Computed values

| compound | symmetry | case | functional | remark | substitution energy [eV] |
|---|---|---|---|---|---|
| Ba$_2$Ti$_6$O$_{13}$ | C2/m | Lu-on-Ti substitution (Lu$_{\mathrm{Ti}}$) (site 3 of 3), 1/12 substitution | vdW-DF-cx | doubtful: it includes the strain energy of another functional's geometry | -0.59 |
| Sc5AlN6 | P-3m1 | Hf substituting for Sc (site 3 of 3), 1 in 20 | AM05 | doubtful: it includes the strain energy of another functional's geometry | -0.84 |
| K3HfTa2O9 | P-3m1 | Ru substituting for Ta, 1 in 6 | DFT (r2SCAN) | - | 6.49 |
| ordered Mg$_{0.4}$Cd$_{0.6}$Se | Cm | As-on-Se substitution (As$_{\mathrm{Se}}$) (site 1 of 5), 1/15 substitution | DFT (PBEsol) | doubtful | 2.36 |
| YIrGa | Pnma | Ti-on-Y substitution (Ti$_{\mathrm{Y}}$), 1/8 substitution | DFT (LDA) | doubtful: it includes the strain energy of another functional's geometry | 1.06 |
| Ga$_4$As$_3$Bi | P$\bar{4}$3m | Sb-on-Bi substitution (Sb$_{\mathrm{Bi}}$), 1/4 substitution | rVV10 | doubtful: it includes the strain energy of another functional's geometry | -0.54 |
| ordered Mg$_{0.5}$Zn$_{0.5}$O | Pmc2$_1$ | F-on-O substitution (F$_{\mathrm{O}}$) (next to 3 Mg and 1 Zn), 1/16 substitution | hybrid DFT (HSE06) | doubtful: it includes the strain energy of another functional's geometry | 0.84 |
| chalcopyrite silver aluminum ditelluride | - | Li-on-Al substitution (Li$_{\mathrm{Al}}$), 1/8 substitution | WC | doubtful: it includes the strain energy of another functional's geometry | 0.77 |